ωB97M-V//PBE0-D3(BJ) gives the gas-phase reaction BMe3 + H2O → BMe2(OH) + CH4 a molar enthalpy of reaction, Δ_rH_m, at 298 K of -134.8 kJ/mol, a G(products) − G(reactants) at 298 K and 1 bar of -131 kJ/mol, a G(products) − G(reactants) at 500 K and 1 bar of -129 kJ/mol and a G(products) − G(reactants) at 700 K and 1 bar of -126 kJ/mol.

r²SCAN-D4//PBE0-D3(BJ) gives the gas-phase reaction TeH(NMe2) → TeH2 + MeN=CH2 (remark: not checked against measurements) a molar enthalpy of reaction, Δ_rH_m, at 298 K of 42.2 kJ/mol.

ωB97M-V//ωB97X-D3(BJ) gives the gas-phase oxidative addition Ru(chd)(CO)2 + HCl → RuH(chd)Cl(CO)2 (chd: 1,3-cyclohexadiene) (remark: this method missed its lab check on transition metals' reaction enthalpies; the path may end in a higher isomer of the product) a H(products) − H(reactants) at 298 K of -107.8 kJ/mol, a Gibbs free energy of the products relative to the reactants at 100 °C and 1 bar of -49.6 kJ/mol, a Gibbs free energy of the products relative to the reactants at 200 °C and 1 bar of -33.8 kJ/mol, a Gibbs free energy of the products relative to the reactants at 300 °C and 1 bar of -18.2 kJ/mol and a Gibbs free energy of the products relative to the reactants at 400 °C and 1 bar of -2.6 kJ/mol.

PBE0-D3(BJ) predicts that the gas-phase reaction Ga(tBu)3 + HF → Ga(tBu)2F + isobutane has a molar enthalpy of reaction, Δ_rH_m, at 298 K of -143.4 kJ/mol and a ΔrS(298 K, 1 bar) of 48 J/(mol K).

ωB97M-V//ωB97X-D3(BJ) gives the homogeneous gas reaction in which Rh(CH₂CHCH₂)₃ and SiH₂I₂ swap ligands to yield Rh(CH₂CHCH₂)₂I and SiH₂ICH₂CHCH₂ (remark: not checked against measurements) a H(products) − H(reactants) at 298 K of -16.9 kJ/mol, a Gibbs free energy of the products relative to the reactants at 100 °C and 1 bar of -28.7 kJ/mol, a Gibbs free energy of the products relative to the reactants at 200 °C and 1 bar of -30.8 kJ/mol, a Gibbs free energy of the products relative to the reactants at 300 °C and 1 bar of -32.7 kJ/mol and a Gibbs free energy of the products relative to the reactants at 400 °C and 1 bar of -34.4 kJ/mol.

ωB97M-V//ωB97X-D3(BJ) gives the gas-phase protolysis Ir(MeCp)(chd) + HI → Ir(chd)I + MeCpH (MeCpH: 1-methylcyclopentadiene, chd: 1,3-cyclohexadiene) (remark: this method missed its lab check on transition metals' reaction enthalpies) a H(products) − H(reactants) at 298 K of 87.3 kJ/mol, a Gibbs free energy of the products relative to the reactants at 100 °C and 1 bar of 68.7 kJ/mol, a Gibbs free energy of the products relative to the reactants at 200 °C and 1 bar of 64.1 kJ/mol, a Gibbs free energy of the products relative to the reactants at 300 °C and 1 bar of 59.7 kJ/mol and a Gibbs free energy of the products relative to the reactants at 400 °C and 1 bar of 55.5 kJ/mol.

CCSD(T)//PBE0-D3(BJ) predicts that the gas-phase reaction NiF2 + SiH4 → NiHF + SiH3F (remark: not checked against measurements; the program warned about an electronic state; a large T1 diagnostic) has a molar enthalpy of reaction, Δ_rH_m, at 298 K of -40.0 kJ/mol.

r²SCAN-D4//PBE0-D3(BJ) gives the gas-phase reaction InH2Br → InH + HBr (remark: not checked against measurements) a molar enthalpy of reaction, Δ_rH_m, at 298 K of 154.7 kJ/mol.

ωB97M-V//ωB97X-D3(BJ) predicts that the gas-phase abstraction BCl3 + SiH3 → BCl2 + SiH3Cl has a H(products) − H(reactants) at 298 K of 43.3 kJ/mol, a Gibbs free energy of the products relative to the reactants at 100 °C and 1 bar of 37.9 kJ/mol, a Gibbs free energy of the products relative to the reactants at 200 °C and 1 bar of 36.7 kJ/mol, a Gibbs free energy of the products relative to the reactants at 300 °C and 1 bar of 35.4 kJ/mol and a Gibbs free energy of the products relative to the reactants at 400 °C and 1 bar of 34.3 kJ/mol.

ωB97M(2)//PBE0-D3(BJ) predicts that the gas-phase reaction CH3CH(OH)CH2NCH2 → CH3CHCHNCH2 + H2O (remark: not checked against measurements) has a 298 K enthalpy of reaction of 43.6 kJ/mol.

PW6B95-D3(BJ)//ωB97X-D3(BJ) gives the gas-phase abstraction Ru(chd)(CO)3 + CH3 → Ru(cyclo[CH2CHCHCHCHCH])(CO)3 + CH4 (chd: 1,3-cyclohexadiene) (remark: the same calculation in ωB97M-V missed its lab check on transition metals' reaction enthalpies) a H(products) − H(reactants) at 298 K of -84.3 kJ/mol.

PBE0-D3(BJ) gives the gas-phase reaction Ni(acac)2 + H2 → NiH(acac) + Hacac (acac: acetylacetonato) (remark: not checked against measurements; a ground state's spin is unsure) a molar enthalpy of reaction, Δ_rH_m, at 298 K of 149.2 kJ/mol and a ΔrS(298 K, 1 bar) of 113 J/(mol K).

ωB97M-V//PBE0-D3(BJ) predicts that the gas-phase reaction WO2I2 + SiH4 → WO2HI + SiH3I (remark: not checked against measurements) has a molar enthalpy of reaction, Δ_rH_m, at 298 K of 48.1 kJ/mol, a G(products) − G(reactants) at 298 K and 1 bar of 40 kJ/mol, a G(products) − G(reactants) at 500 K and 1 bar of 34 kJ/mol and a G(products) − G(reactants) at 700 K and 1 bar of 27 kJ/mol.

ωB97M-V//ωB97X-D3(BJ) predicts that the gas-phase reaction Si(CH3)3(N(CH3)2) + Si(OH)(OSiH3)3 → Si(OH)(CH3)3 + Si(OSiH3)3(N(CH3)2) (second reactant: a molecular model of a lone silanol; surface modeled: silica) (remark: not checked against measurements) has a H(products) − H(reactants) at 298 K of -7.2 kJ/mol, a Gibbs free energy of the products relative to the reactants at 100 °C and 1 bar of -5.1 kJ/mol, a Gibbs free energy of the products relative to the reactants at 200 °C and 1 bar of -4.8 kJ/mol, a Gibbs free energy of the products relative to the reactants at 300 °C and 1 bar of -4.5 kJ/mol and a Gibbs free energy of the products relative to the reactants at 400 °C and 1 bar of -4.3 kJ/mol.

CCSD(T)//ωB97X-D3(BJ) predicts that the gas-phase ligand exchange SnCl4 + Si2H6 → SnHCl3 + SiH3SiH2Cl (remark: not checked against measurements) has a H(products) − H(reactants) at 298 K of -12.3 kJ/mol.

CCSD(T)//PBE0-D3(BJ) predicts that the gas-phase reaction B(iBu)3 → BH(iBu)2 + Me2C=CH2 (remark: not checked against measurements) has a molar enthalpy of reaction, Δ_rH_m, at 298 K of 113.3 kJ/mol.

ωB97M-V//PBE0-D3(BJ) predicts that the gas-phase reaction Ga(OMe)3 + HF → GaF(OMe)2 + MeOH (remark: not checked against measurements) has a molar enthalpy of reaction, Δ_rH_m, at 298 K of -28.4 kJ/mol, a G(products) − G(reactants) at 298 K and 1 bar of -33 kJ/mol, a G(products) − G(reactants) at 500 K and 1 bar of -38 kJ/mol and a G(products) − G(reactants) at 700 K and 1 bar of -43 kJ/mol.

r²SCAN-D4//PBE0-D3(BJ) predicts that the gas-phase reaction Zn(OtBu)2 → Zn(OH)(OtBu) + Me2C=CH2 (remark: not checked against measurements) has a molar enthalpy of reaction, Δ_rH_m, at 298 K of 63.6 kJ/mol.

PBE0-D3(BJ) gives the gas-phase reaction Co(CO)3(NO) → Co(CO)3 + NO (remark: not checked against measurements) a 298 K enthalpy of reaction of 180.5 kJ/mol and an entropy change of the reaction at 298 K and 1 bar of 171 J/(mol K).

CCSD(T)//PBE0-D3(BJ) gives the gas-phase reaction SiBr4 → SiBr3 + Br a 298 K enthalpy of reaction of 366.7 kJ/mol.

PW6B95-D3(BJ)//ωB97X-D3(BJ) gives the gas-phase reaction C6H5NH2 + Si(OH)3(Si(OH)3) → SiH(OH)3 + Si(OH)3(NHC6H5) (second reactant: a molecular model of an oxygen vacancy, which is an Si-Si bond; surface modeled: silica) (remark: not checked against measurements) a H(products) − H(reactants) at 298 K of -91.4 kJ/mol.

r²SCAN+rVV10//PBE0-D3(BJ) gives the gas-phase reaction CH3NH2 → CH2NH2 + H (remark: not checked against measurements) a 298 K enthalpy of reaction of 365.3 kJ/mol.

PW6B95-D3(BJ)//ωB97X-D3(BJ) predicts that the gas-phase reaction Si(CH3)3(N(CH3)2) + B(OH)(OSiH3)2 → Si(CH3)3(OB(OSiH3)2) + HN(CH3)2 (second reactant: a molecular model of boron's hydroxyl; surface modeled: silica) (remark: not checked against measurements) has a H(products) − H(reactants) at 298 K of -62.3 kJ/mol.

ωB97M-V//PBE0-D3(BJ) in PySCF gives the gas-phase reaction Al(EtCp)(CH3)2 → AlH(CH3)2 + cyclo[C(CHCH3)CHCHCHCH] (remark: this method missed its lab check) a 298 K enthalpy of reaction of 185.9 kJ/mol.